First-principles data

[SevenNet-l3i5 (machine-learned potential)] KAg2SbTe4(100) in I-42m, no. 121, 11.0 Å thick film: surface energy = 0.08 J/m2
[optB86b-vdW] zinc-blende aluminium antimonide(110), 17.5 Å thick film: calculated band gap = 0.64 eV [experimental value: bulk AlSb (sphalerite, F-43m): band gap = 1.6 eV (298 K)]
[PBEsol] cubic Laves phase HfZn2, substitutional Sc impurity at the Hf site (ScHf), 1 out of 8: lattice constant a = 7.230 Å, mean distance from the doped site to its 16 nearest neighbours = 3.038 Å, change in volume per atom = 0.172 %
[SevenNet-0 (machine-learned potential)] Hf2ZrSnO8 in Pmmm, no. 47: bulk modulus = 188 GPa
[r2SCAN] ordered AlP0.5As0.5 in P-4m2, no. 115: calculated widest gap near the Fermi level = 1.575 eV, calculated gap between filled and empty levels = 1.575 eV
[vdW-DF-cx] PbSiCSn in Pmm2, no. 25, two-dimensional structure, layer count 3: density of states within about 0.2 eV of the Fermi level = 0.283 states/eV per atom
[HSE06+D3(BJ)] In2GaP2As in Imm2, (010) surface, 8.3 Å film: electron affinity = 3.76 eV
[r2SCAN] PtAu in P-6m2, (11-20) surface, 7.0 Å film: surface energy = 1.46 J/m2
[TPSS] Ta4BC in I422, no. 97 (remark: doubtful: it includes the strain energy of another functional's geometry): energy of mixing from Ta2B and Ta2C in the I4/mcm structure = -2.458 meV/atom
[PBEsol] IrCo5(010) in Cmmm, no. 65, 15.8 Å thick film: work function = 4.73 eV
[r2SCAN] CsCl-type TiRu, neutral Ti monovacancy (VTi), 32-atom simulation cell: density of states within about 0.4 eV of the Fermi level = 0.342 states/eV per atom
[PBE+D3(BJ)] VPBr in P6_3mc, no. 186, substitutional Se impurity at the Br site (Se_Br), 1 out of 8: substitution energy = 0.15 eV